First-principles data

| crystal | space group | system | method | remark | result |
|---|---|---|---|---|---|
| TaB2 | P6/mmm | Be migration by the vacancy mechanism, on Ta's site, paired with a vacancy of Ta | r2SCAN | this method missed its lab check; the ideal crystal is unstable in this method | activation energy of diffusion at a fixed vacancy concentration 4.88 eV |
| hydroxylated monoclinic HfO2(-111) surface (2.3 terminal OH/nm², 2.3 bridging OH/nm²) | - | Ti atom (bonded to 4 O, and to 2 O of the surface) of intact adsorbed Ti(OiPr)4, θ = 0.57 nm⁻² | r2SCAN ΔSCF on r2SCAN+rVV10 geometries | not checked against measurements; less sure for a transition metal in a compound | core-level Ti 2p3/2 binding-energy shift (relative to Ti bonded to 4 O in gaseous Ti(OiPr)4) 0.28 eV; initial-state part of the Ti 2p3/2 shift (relative to Ti bonded to 4 O in gaseous Ti(OiPr)4) 1.50 eV; final-state (screening) part of the Ti 2p3/2 shift (relative to Ti bonded to 4 O in gaseous Ti(OiPr)4) -1.22 eV |